{"compound": "HgMnTe", "space_group": "No. 129", "system": "(0 0 1) surface plane", "method": "r²SCAN+rVV10", "surface energy per unit area [J m⁻²]": 0.2}
{"compound": "LiTlBr4", "space_group": "No. 14", "system": "(0 1 0) surface plane", "method": "r²SCAN+rVV10", "surface energy per unit area [J m⁻²]": 0.1}
{"compound": "Mn4OsIr2Ga", "space_group": "No. 139", "system": "(1 1 0) surface plane", "method": "r²SCAN", "surface energy per unit area [J m⁻²]": 2.3}
{"compound": "chalcopyrite ZnGeAs2", "system": "(1 0 0) surface plane", "method": "r²SCAN+rVV10", "surface energy per unit area [J m⁻²]": 0.9}
{"compound": "LaGaAl", "space_group": "P63/mmc", "system": "(11-24) surface", "method": "r²SCAN", "surface energy per unit area [J m⁻²]": 1.2}
{"compound": "Nb3W3Mn7", "space_group": "No. 160", "system": "(10-17) surface plane", "method": "r²SCAN", "surface energy per unit area [J m⁻²]": 2.8}
{"compound": "Ir2FeAl", "space_group": "No. 225", "system": "(1 1 0) surface plane", "method": "r²SCAN", "surface energy per unit area [J m⁻²]": 2.2}
{"compound": "LiNbRu2", "space_group": "No. 225", "system": "(1 1 0) surface plane", "method": "r²SCAN", "surface energy per unit area [J m⁻²]": 2.2}
{"compound": "MnFe5", "space_group": "P63mc", "system": "(10-10) surface", "method": "r²SCAN", "surface energy per unit area [J m⁻²]": 1.8}
{"compound": "Ni3Pt4", "space_group": "No. 146", "system": "(21-31) surface plane", "method": "r²SCAN", "surface energy per unit area [J m⁻²]": 1.7}
{"compound": "As2Te3", "space_group": "R3c", "system": "(11-20) surface", "method": "r²SCAN+rVV10", "surface energy per unit area [J m⁻²]": 0.5}
{"compound": "NaCuTe", "space_group": "No. 129", "system": "(1 1 1) surface plane", "method": "r²SCAN+rVV10", "surface energy per unit area [J m⁻²]": 0.4}
{"compound": "Y4Mn3Al5", "space_group": "P-6m2", "system": "(10-12) surface", "method": "r²SCAN", "surface energy per unit area [J m⁻²]": 1.3}
{"compound": "Ti2W10Re3Mn", "space_group": "R-3m", "system": "(10-10) surface", "method": "r²SCAN", "surface energy per unit area [J m⁻²]": 3.5}
{"compound": "Cs4AgI3", "space_group": "Im-3m", "system": "(111) surface", "method": "r²SCAN", "surface energy per unit area [J m⁻²]": 0.2}
{"compound": "ScRuIr5SnB", "space_group": "No. 44", "system": "(1 0 1) surface plane", "method": "r²SCAN", "surface energy per unit area [J m⁻²]": 2.2}